Calculated properties

AbA-BcB-AbA-CaC-AcA-stacked 5-layer MoS2, stacking notation starts at the bottom, capitals mark anions by optB86b-vdW (remark: not checked against measurements) -> unit-cell parameter frozen at the single-layer value 3.161 Å, interlayer binding energy per unit area per interface 25.26 meV/Å², out-of-plane potential difference (top minus bottom, in vacuum) 59.3 mV, out-of-plane polarization P_2D (positive upward) 0.525 pC/m
a 5-layer stack of WSe2 in AbA BcB CbC BcB CaC stacking, sites lettered from the bottom, anions in capitals by optB86b-vdW (remark: not checked against measurements) -> unit-cell parameter frozen at the single-layer value 3.297 Å, interlayer binding energy per unit area per interface 25.13 meV/Å², out-of-plane potential difference (top minus bottom, in vacuum) -101.5 mV, out-of-plane polarization P_2D (positive upward) -0.899 pC/m
5L-WS2 (AbA BcB CaC AbA BcB), stacking notation starts at the bottom, capitals mark anions by DFT-LDA (remark: not checked against measurements) -> unit-cell parameter frozen at the single-layer value 3.131 Å, out-of-plane potential difference (top minus bottom, in vacuum) -316.3 mV, out-of-plane polarization P_2D (positive upward) -2.801 pC/m